ZnInAlO4 (Cmcm), at 300 K; r²SCAN; frequency below which heat is carried (50%) 66 cm-1; frequency below which heat is carried (90%) 179 cm-1
orthorhombic Ga2Se3, 600 K; r²SCAN+rVV10; frequency below which heat is carried (50%) 46 cm-1; frequency below which heat is carried (90%) 95 cm-1